DFT (PBEsol) run on Cs3NbO4 [Imm2, orthorhombic], (001) plane strained biaxially by -0.75% finished: electron band mass = 0.53 mₑ
HSE06+D3 run on C10H6Cl2N2S2 [P-1], at 3 GPa finished: electron band mass = 0.81 mₑ
r2SCAN meta-GGA run on BaO9Si4 [C2, monoclinic] finished: electron band mass = 0.70 mₑ
PBEsol+SOC run on MgO6PbTiZn [R3, rhombohedral] finished: electron band mass = 0.44 mₑ